Computed values

## S substituting for Al at the (112)[1-10] symmetric tilt grain boundary in θ-CuAl2, substituting on the most open Al site, one solute atom per 0.83 nm²
r2SCAN meta-GGA results
remark: not checked against measurements; the solute relaxes over 1 Å off that site
segregation energy relative to a substitutional site in bulk CuAl$_2$ (negative = favorable segregation): -0.17 eV